HSE12s predicts that Pr<sub>2</sub>CoCu<sub>3</sub>B<sub>4</sub> in C222, no. 21 has a density of states N(E) averaged over approximately E<sub>F</sub> ± 0.4 eV of 0.377 states/eV per atom, a spin polarisation in the vicinity of the Fermi level of 22.28 % and a largest on-site spin moment of 1.981 μB.
DFT-PBEsol predicts that WMo2S5Te in P3m1 (remark: doubtful: it includes the strain energy of another functional's geometry) has a ΔH<sub>f</sub> of -0.82 eV/atom.